DFT (r2SCAN) predicts that tetragonal SnCaLi₂S₄ [I-42m] has a max. k_t² of 9.7 %, a maximum longitudinal piezoelectric strain coefficient of 36.1 pC/N, a largest e_33 over all crystal orientations of 0.85 C/m², a largest g_33 over all crystal orientations of 225.0 mV m/N, a d_h of 0.0 pC/N and a maximum shear-mode piezoelectric charge coefficient of 147.7 pC/N.
DFT (r2SCAN) predicts that orthorhombic Bi₂I₄O₁₃ [P2₁2₁2₁] has a max. k_t² of 0.1 %, a maximum longitudinal piezoelectric strain coefficient of 2.8 pC/N, a largest e_33 over all crystal orientations of 0.09 C/m², a maximum e31,f of 0.24 C/m², a largest g_33 over all crystal orientations of 13.7 mV m/N and a max. harvester FoM e31,f²/ε of 0.3 GPa.
DFT (r2SCAN) gives rhombohedral calcium titanate (CaTiO₃) [R3c] a max. k_t² of 31.1 %, a maximum longitudinal piezoelectric strain coefficient of 40.5 pC/N, a largest e_33 over all crystal orientations of 6.01 C/m², a maximum e31,f of 4.26 C/m², a largest g_33 over all crystal orientations of 58.4 mV m/N and a max. harvester FoM e31,f²/ε of 24.3 GPa.
DFT (r2SCAN) predicts that BaZnO2 [I-42d] has a max. k_t² of 8.9 %, a largest e_33 over all crystal orientations of 1.37 C/m², a maximum e31,f of 3.10 C/m², a max. harvester FoM e31,f²/ε of 48.9 GPa, a d_h of 0.0 pC/N and a largest squared coupling factor of the thickness-shear mode of 44.2 %.